reaction O2* → 2 O* on Si/Ti-terminated C54-TiSi2(131) (axes a < b < c) by harmonic transition-state theory on optB88-vdW//rev-vdW-DF2 (remark: the same calculation in rev-vdW-DF2 missed its lab check on barriers; it probably has a faster way to split; no saddle, as the path falls straight to the products) -> decadic logarithm of the forward rate coefficient in s⁻¹ at 200 °C 13.0, decadic logarithm of the forward rate coefficient in s⁻¹ at 300 °C 13.1, decadic logarithm of the forward rate coefficient in s⁻¹ at 400 °C 13.1, log10 of the reverse rate constant in s⁻¹ at 300 °C, per site at unit coverages -34.9, log10 of the probability of reaction per surface impingement from the gas at 300 °C 0.0
wz-CdS (P6_3mc) with 2.78% Br substitution on the S sublattice, 5.5×10²⁰ cm⁻³, regular array of uncharged dopant atoms, r2SCAN+rVV10-optimized cell of the undoped host, spin-orbit effects omitted by LAK on r²SCAN geometries (remark: the same calculation in HSE06 missed its lab check) -> E_F − E_VBM 2.866 eV, increase in the optical absorption threshold energy 1.003 eV, electron optical effective mass 0.385 m_0, unscreened plasma energy ħω_p 1.41 eV
zinc-blende Si0.5Ge0.5, silver dopant on a silicon site, an ordered alloy, charge 0, spin 1/2, about Cs symmetry, nucleus: Si with 4 Ge at 2.38 to 2.40 Å, 4.67 Å from the atom with the most spin, mean of 2 alike by HSE06 (remark: not the lowest state that a search found; not HSE06's ground state; may be spin-contaminated; sensitive to the k-mesh) -> spin density integrated over the atom's Voronoi cell 0.035 electrons, s-orbital spin population in the atom's PAW sphere 0.001 electrons, atomic p spin population ρ_p (PAW sphere) 0.011 electrons, d-projected spin magnetization within the atom's PAW sphere 0.002 electrons
bare β-Ga2O3 (010) surface, C atom (in C4H12NSi; bonded to 3 H and Si; one of 2 alike) of reacted SiMe2(NMe2)2 (split into C4H12NSi (on Ga and O) and C2H6N (on Ga)), adsorbed at an areal density of 0.73/nm² by r²SCAN ΔSCF on r²SCAN+rVV10 geometries (remark: its lab check passed, but had no case like this; the surface is metastable, as it has a lower form; other products may be lower) -> binding energy E_b of the carbon 1s level with respect to the vacuum level of the surface without adsorbates (calibrated to one measured line) 290.45 eV